Computed values

Calculations on an arsenic-for-oxygen substitution in wurtzite ZnO (total magnetic moment 0 μB for q = +5 and 1 μB for q = +4, metastable configuration at q = +5) with HSE06 (remark: it has rearranged away from the named sites; one charge is never the lowest (negative U); the same atoms are lower as another defect; an unsure charge correction) yield a mass-weighted displacement ΔQ between the charge states (+5/+4) of 12.22 amu^½ Å and a largest displacement of an atom between the charge states (+5/+4) of 1.14 Å.
With LC-ωPBE-D3(BJ)/SMD//B3LYP-D4, we obtain for the aqueous cleavage of the In-P bond of In(OH)2(H2O)-PH2 (a cluster model of InP) by HF (6 further explicit waters, etchant at 1 mol/L, a path on which the metal first binds the new group) (remark: this method missed its lab check; the metal has fewer neighbors than in many solids, so may react far more easily than its film; the metal may hold too few waters; ωB97M-V's barriers on metals are below measured ones) a Gibbs energy barrier at 25 °C (largest rise from the reactants or any minimum reached first, even off the path) of 75.1 kJ/mol and a log10 of the Eyring rate per bond in s⁻¹ (25 °C, 1 mol/L of etchant) of -0.4.
With DD-RSH-CAM, we obtain for Co on Zn's site in MgZnO2 (Pmc21) (an ordered alloy) (remark: a charge may not be stable; a further charge may be stable; this method missed its lab check) a highest stable charge of 2 e.
Calculations on substitutional platinum in diamond (C) (charge -2, spin 1, about C3v symmetry, nucleus: C with 4 C at 1.51 to 1.56 Å, 3.86 Å from the atom with the most spin, mean of 3 alike) with HSE06 (remark: the ground state is unsure) yield a principal ¹³C hyperfine value (smallest in size) of 6.80 MHz, a principal ¹³C hyperfine value (middle in size) of 6.86 MHz, a principal ¹³C hyperfine value (largest in size) of 8.81 MHz and a core-polarization part of the isotropic ¹³C hyperfine coupling of -0.45 MHz.
With r2SCAN, we obtain for Cu6Sn5 (C2/c) (η′-phase structure, axes b < c < a, β = 98°, in shear on (110) along [-110], other stresses relaxed) a volume change (at 19.2% shear strain) of 1.9 %, a volume change (at 21% shear strain) of 2.3 % and a volume change (at 24.5% shear strain) of 4.2 %.
Calculations on a free-standing 0.71 nm thick (111) film of Al3Sc (Pm-3m) (3 atomic layers, with 3.5 H atoms/nm² adsorbed in an ordered layer on the top face, 300 K, current along [10-1]) with r2SCAN (remark: not checked against measurements; for the clean film: very sensitive to the Fermi level) yield a ratio to the clean film's ballistic conductance (along the same crystal direction) of 1.28.
With r2SCAN+rVV10 on rescaled rev-vdW-DF2 geometries, we obtain for outward diffusion of F at the Ru/Si-terminated CsCl-type RuSi(110) surface (1.4 F atoms/nm², from its most stable site 2.15 to 4.3 Å deep to that up to 2.15 Å deep) (remark: not checked against measurements; the shallow and deep sites lie at nearly one depth) an overall barrier (without zero-point energy) of 0.12 eV.
With r2SCAN, we obtain for BeTe (F-43m) (stretched along [100], otherwise unconstrained) (remark: past the first instability in r2SCAN) a distance between the Be-Te neighbours that the load stretches most (at 30% tensile strain) of 2.667 Å, a distance between the Be-Te neighbours that the load stretches most (at 32.5% tensile strain) of 2.691 Å, a distance between the Be-Te neighbours that the load stretches most (at 35% tensile strain) of 2.717 Å, a distance between the Be-Te neighbours that the load stretches most (at 37.5% tensile strain) of 2.743 Å, a distance between the Be-Te neighbours that the load stretches most (at 40% tensile strain) of 2.770 Å and a distance between the Be-Te neighbours that the load stretches most (at 42.5% tensile strain) of 2.797 Å.
With r2SCAN+rVV10, we obtain for a shorted capacitor of wurtzite Al0.67Sc0.33N (0001) between W(110) electrodes (8 cation planes thick, ordered alloy with zigzag chains of the rarer cation, bcc W strained to fit the film, abrupt single-domain model, with 1/3 N removed for each outermost cation at its top interface, polarized away from the top interface, at the interface that the polarization points away from) (remark: not checked against measurements) an areal density of contacts from the film's Al to the electrode's W of 19.3 per nm², a shortest length of contacts from the film's Al to the electrode's W of 2.63 Å and a mean length of contacts from the film's Al to the electrode's W of 2.89 Å.
With HSE06 on r2SCAN+rVV10 geometries, we obtain for gadolinium-doped HfO2, antipolar orthorhombic phase (Pbca), 12.5% of cation sites doped, 3.12% of oxygen sites vacant as compensation (epitaxial constraint: polar phase (001), biaxial strain +2%, orientation of lowest energy for this phase, 1 SQS, Hf28Gd4O62) (remark: not checked against measurements; 4f levels left out) a highest filled level relative to the polar Pca21 film's (aligned at the anions) of -0.03 eV and a lowest empty level relative to the polar Pca21 film's (aligned at the anions) of 0.10 eV.
With rev-vdW-DF2 + harmonic transition-state theory, we obtain for F in-diffusion at the Ni-terminated δ-Ni2Si(100) surface (axes b < a < c, 1.9 F atoms/nm², from its most stable site on the surface to that up to 2.15 Å deep) (remark: not checked against measurements; rough, as the saddle is mainly a motion of other atoms; the saddle leads to a state with a displaced host atom) a log10 of the rate constant in s⁻¹ (200 °C) of -27.1, a log10 of the rate constant in s⁻¹ (300 °C) of -20.2 and a log10 of the rate constant in s⁻¹ (400 °C) of -15.4.
With harmonic transition-state theory on optB88-vdW//rev-vdW-DF2, we obtain for the reaction Al(CH3CH(CH2)CH3)(EtCp)* → Al(CH3CH(CH2)CH3)* + (EtCp)* on Al-terminated NiAl(100) (remark: the same calculation in rev-vdW-DF2 missed its lab check on barriers; no saddle, as the path falls straight to the products) a log10 of the backward rate constant in s⁻¹ (300 °C, per site at unit coverages) of 0.8.